PBEsol on HSE06 geometries run on hexagonal lanthanum oxide, V_O, charge -2, spin 1, on the O site with 4 La at a mean 2.39 Å, about C3v symmetry, nucleus: La with 6 O at 2.42 to 2.81 Å, with the most spin finished: net spin on the atom (in its Voronoi cell) = 0.386 electrons